| compound | space group | case | method | remark | result | experiment |
|---|---|---|---|---|---|---|
| LaCoBN | P4/nmm | Al dopant on a B site, site fraction 1/8 | DFT-r2SCAN | - | a-axis lattice constant 3.740 Å; unit cell dimension c 7.519 Å; average distance from the dopant site to its nearest neighbor 1.846 Å; relative change in volume per atom 3.038 % | - |
| Fe3Co3PdNi9 | Pm | - | DFT-r2SCAN | - | a-axis lattice constant 7.026 Å; length of lattice vector b 3.547 Å; unit cell dimension c 7.141 Å | - |
| Na4CoO4 | P-1 | - | DFT-HSE06 | not the ground state | a-axis lattice constant 5.679 Å; length of lattice vector b 5.684 Å; unit cell dimension c 8.628 Å | - |
| Zr3S3Se2Te | P3m1 | Sc dopant on a Zr site (next to 6 S), site fraction 1/12 | r2SCAN+D3(BJ) | - | a-axis lattice constant 3.751 Å; unit cell dimension c 18.13 Å; mean distance between the dopant and its 6 nearest neighbours 2.591 Å; relative change in volume per atom -1.492 % | - |
| Nb2CN | Imm2 | S dopant on a N site, S doping level: 25% | DFT-r2SCAN | - | a-axis lattice constant 3.058 Å; length of lattice vector b 5.850 Å; unit cell dimension c 5.272 Å; mean distance between the dopant and its 6 nearest neighbours 2.392 Å; relative change in volume per atom 5.492 % | - |
| Pd5Ag | Cmmm | - | DFT-r2SCAN | - | a-axis lattice constant 3.952 Å; length of lattice vector b 11.87 Å; unit cell dimension c 3.905 Å; mass per unit volume 11.60 g cm⁻³; mean nearest-neighbour (NN) spacing 2.767 Å; shortest nearest-neighbor distance 2.762 Å | - |
| HfRhPtIn | I-4m2 | - | DFT-r2SCAN | - | a-axis lattice constant 4.234 Å; unit cell dimension c 7.598 Å; mass per unit volume 14.42 g cm⁻³; mean nearest-neighbour (NN) spacing 2.844 Å; shortest nearest-neighbor distance 2.844 Å | - |
| MgScGaS4 | Imma | - | DFT-HSE06 | - | a-axis lattice constant 7.335 Å; length of lattice vector b 7.370 Å; unit cell dimension c 10.42 Å | - |
| orthorhombic zinc silicon nitride | - | Ta dopant on a Zn site, site fraction 1/8 | DFT-r2SCAN | - | a-axis lattice constant 5.261 Å; length of lattice vector b 6.335 Å; unit cell dimension c 5.021 Å; mean distance between the dopant and its 4 nearest neighbours 2.177 Å; relative change in volume per atom 1.777 % | - |
| TaNb2W4Mo | Pmmm | - | DFT-r2SCAN | - | a-axis lattice constant 4.527 Å; length of lattice vector b 4.545 Å; unit cell dimension c 6.421 Å | - |
| Sc5Pd4Si6 | C2/m | W dopant on a Sc site (12-fold site), site fraction 1/10 | DFT-r2SCAN | - | a-axis lattice constant 13.63 Å; length of lattice vector b 9.501 Å; unit cell dimension c 3.942 Å; mean distance between the dopant and its 12 nearest neighbours 2.847 Å; relative change in volume per atom -1.899 % | - |
| body-centered cubic niobium | - | - | DFT-r2SCAN | - | a-axis lattice constant 3.305 Å | a = 3.307 Å (bcc, 298 K) |
| Au2InSn2Sb | R3m | - | DFT-r2SCAN | - | a-axis lattice constant 4.953 Å; unit cell dimension c 21.29 Å | - |
| TaWSe4 | P-6m2 | Mo substituting for W, 1 in 4 | r2SCAN+rVV10 | - | a-axis lattice constant 3.383 Å; unit cell dimension c 13.06 Å; mean distance between the dopant and its 6 nearest neighbours 2.552 Å; relative change in volume per atom 0.097 % | - |
| Cd3S2Se | Cc | - | DFT-HSE06 | - | a-axis lattice constant 12.69 Å; length of lattice vector b 7.327 Å; unit cell dimension c 8.076 Å; mass per unit volume 4.986 g cm⁻³; mean nearest-neighbour (NN) spacing 2.567 Å; lattice angle β of the conventional cell 121.6 degrees | - |
| TiRu4Al3 | I4/mmm | - | DFT-r2SCAN | - | a-axis lattice constant 4.256 Å; unit cell dimension c 11.97 Å | - |
| Ag2GeS3 | Cmc21 | B dopant on a Ge site, site fraction 1/6 | DFT-r2SCAN | - | a-axis lattice constant 11.54 Å; length of lattice vector b 7.034 Å; unit cell dimension c 6.363 Å; mean distance between the dopant and its 4 nearest neighbours 1.954 Å; relative change in volume per atom -3.774 % | - |
| Au7AgIn2Sn2 | C2/m | - | DFT-PBEsol | - | a-axis lattice constant 5.553 Å; length of lattice vector b 5.553 Å; unit cell dimension c 17.23 Å | - |
| sillimanite (Al2SiO5) | - | As dopant on a Si site, site fraction 1/4 | DFT-r2SCAN | - | a-axis lattice constant 7.774 Å; length of lattice vector b 5.823 Å; unit cell dimension c 7.424 Å; mean distance between the dopant and its 4 nearest neighbours 1.809 Å; relative change in volume per atom 1.190 % | - |
| BaGaGe | P63/mmc | Si dopant on a Ge site, Si doping level: 25% | DFT-r2SCAN | - | a-axis lattice constant 4.303 Å; unit cell dimension c 20.63 Å; mean distance between the dopant and its 3 nearest neighbours 2.485 Å; relative change in volume per atom -1.124 % | - |
| Zn4S2SeTe | Pm | Al dopant on a Zn site (next to 3 S and 1 Se), doped with 12.5% Al, biaxially strained by -2.4% in the (001) plane ({10-10} in parent hexagonal indices) | DFT-PBEsol | - | a-axis lattice constant 6.349 Å; length of lattice vector b 3.866 Å; unit cell dimension c 7.172 Å; mean distance between the dopant and its 4 nearest neighbours 2.361 Å; relative change in volume per atom 2.586 % | - |
| TiSi2 | P21/m | - | DFT-r2SCAN | - | a-axis lattice constant 3.528 Å; length of lattice vector b 3.563 Å; unit cell dimension c 6.984 Å; mass per unit volume 4.066 g cm⁻³; mean nearest-neighbour (NN) spacing 2.489 Å; mean nearest-neighbour (NN) distance of silicon for a coordination number of 8 2.585 Å | TiSi2 (Fddd): density = 4 g/cm³ (300 K) |
| HfRhPtAl | I-4m2 | Sc dopant on a Hf site, site fraction 1/8 | DFT-r2SCAN | - | a-axis lattice constant 4.134 Å; unit cell dimension c 7.351 Å; mean distance between the dopant and its 12 nearest neighbours 2.820 Å; relative change in volume per atom -0.244 % | - |
| NaBH3 | P-1 | - | DFT-r2SCAN | - | a-axis lattice constant 4.439 Å; length of lattice vector b 4.794 Å; unit cell dimension c 5.489 Å | - |